Calculated properties

Formula & Symmetry & Functional & Result \\
\hline
Sc2NiAl4Ge2 & I4/mmm, #139 & r2SCAN meta-GGA & minimum nickel–aluminum bond distance d_min 2.40 Å; minimum scandium–germanium bond distance d_min 2.72 Å \\
MoFe3Pt12 & P4/mmm, #123 & r2SCAN meta-GGA & minimum iron–platinum bond distance d_min 2.70 Å; minimum molybdenum–platinum bond distance d_min 2.75 Å; NN Pt–Pt separation 2.75 Å \\